First-principles data

r²SCAN+U shifted to the HSE06 gap gives La2CoPtO6 (R-3, rhombohedral) a threshold energy for direct absorption of 1 per micrometer of 3.64 eV, a computed onset energy in excess of the band gap Eg of 0.32 eV, a threshold energy for direct absorption of 10 per micrometer of 3.84 eV, an α at 589 nm (direct transitions only) of 0.00 per μm and an ideal solar conversion efficiency of a 0.5 micron thick PV cell without phonon-assisted absorption of 0.7 %.
r²SCAN+rVV10 shifted to the HSE06 gap predicts that Eu2I3Br (P3m1, trigonal) has a threshold energy for direct absorption of 1 per micrometer of 3.08 eV, a computed onset energy in excess of the band gap Eg of 0.13 eV, a threshold energy for direct absorption of 10 per micrometer of 3.54 eV, an α at 589 nm (direct transitions only) of 0.00 per μm and an ideal solar conversion efficiency of a 0.5 micron thick PV cell without phonon-assisted absorption of 3.5 %.
r²SCAN shifted to the HSE06 gap predicts that beta-rubidium carbonate has a threshold energy for direct absorption of 1 per micrometer of 6.59 eV, a computed onset energy in excess of the band gap Eg of 1.56 eV, a threshold energy for direct absorption of 10 per micrometer of 7.80 eV, an α at 589 nm (direct transitions only) of 0.00 per μm and an ideal solar conversion efficiency of a 0.5 micron thick PV cell without phonon-assisted absorption of 0.0 %.
r²SCAN+rVV10 shifted to the HSE06 gap predicts that C7H5N4Tl (C2/c) has a threshold energy for direct absorption of 1 per micrometer of 4.34 eV, a computed onset energy in excess of the band gap Eg of 0.04 eV, a threshold energy for direct absorption of 10 per micrometer of 4.38 eV, an α at 589 nm (direct transitions only) of 0.00 per μm and an ideal solar conversion efficiency of a 0.5 micron thick PV cell without phonon-assisted absorption of 0.0 %.
r²SCAN+rVV10 shifted to the HSE06 gap predicts that C20H8Cl2N4O4 (P21/c, monoclinic) has a threshold energy for direct absorption of 1 per micrometer of 3.24 eV, a computed onset energy in excess of the band gap Eg of 0.06 eV, a threshold energy for direct absorption of 10 per micrometer of 3.32 eV, an α at 589 nm (direct transitions only) of 0.00 per μm and an ideal solar conversion efficiency of a 0.5 micron thick PV cell without phonon-assisted absorption of 2.6 %.
r²SCAN+rVV10 shifted to the HSE06 gap gives C32H24N6O2 (P-1, triclinic) a threshold energy for direct absorption of 1 per micrometer of 3.94 eV, a computed onset energy in excess of the band gap Eg of 0.02 eV, a threshold energy for direct absorption of 10 per micrometer of 4.03 eV, an α at 589 nm (direct transitions only) of 0.00 per μm and an ideal solar conversion efficiency of a 0.5 micron thick PV cell without phonon-assisted absorption of 0.0 %.
r²SCAN+U shifted to the HSE06 gap gives lepidocrocite (iron(III) oxide-hydroxide) (Cmcm, orthorhombic) a threshold energy for direct absorption of 1 per micrometer of 3.47 eV, a computed onset energy in excess of the band gap Eg of 0.25 eV, a threshold energy for direct absorption of 10 per micrometer of 3.73 eV, an α at 589 nm (direct transitions only) of 0.00 per μm and an ideal solar conversion efficiency of a 0.5 micron thick PV cell without phonon-assisted absorption of 1.7 %.
r²SCAN+rVV10 shifted to the HSE06 gap gives C18H28CoF6O6 (P-1, triclinic) a threshold energy for direct absorption of 1 per micrometer of 4.30 eV, a computed onset energy in excess of the band gap Eg of 0.54 eV, a threshold energy for direct absorption of 10 per micrometer of 4.34 eV, an α at 589 nm (direct transitions only) of 0.00 per μm and an ideal solar conversion efficiency of a 0.5 micron thick PV cell without phonon-assisted absorption of 0.0 %.
r²SCAN+U shifted to the HSE06 gap predicts that LTT La2NiO4 has a threshold energy for direct absorption of 1 per micrometer of 4.39 eV, a computed onset energy in excess of the band gap Eg of 0.94 eV, a threshold energy for direct absorption of 10 per micrometer of 5.10 eV, an α at 589 nm (direct transitions only) of 0.00 per μm and an ideal solar conversion efficiency of a 0.5 micron thick PV cell without phonon-assisted absorption of 0.0 %.
r²SCAN shifted to the HSE06 gap predicts that CuZnPtO4 (Imma, orthorhombic) has a threshold energy for direct absorption of 1 per micrometer of 2.94 eV, a computed onset energy in excess of the band gap Eg of 0.07 eV, a threshold energy for direct absorption of 10 per micrometer of 3.07 eV, an α at 589 nm (direct transitions only) of 0.00 per μm and an ideal solar conversion efficiency of a 0.5 micron thick PV cell without phonon-assisted absorption of 5.2 %.
r²SCAN shifted to the HSE06 gap predicts that K2HfH6 (P-62m, hexagonal) has a threshold energy for direct absorption of 1 per micrometer of 5.24 eV, a computed onset energy in excess of the band gap Eg of 0.36 eV, a threshold energy for direct absorption of 10 per micrometer of 5.26 eV, an α at 589 nm (direct transitions only) of 0.00 per μm and an ideal solar conversion efficiency of a 0.5 micron thick PV cell without phonon-assisted absorption of 0.0 %.
r²SCAN+U+rVV10 shifted to the HSE06 gap gives Ga2VBr8 (C2/m) a threshold energy for direct absorption of 1 per micrometer of 3.77 eV, a computed onset energy in excess of the band gap Eg of 0.61 eV, a threshold energy for direct absorption of 10 per micrometer of 5.17 eV, an α at 589 nm (direct transitions only) of 0.00 per μm and an ideal solar conversion efficiency of a 0.5 micron thick PV cell without phonon-assisted absorption of 0.8 %.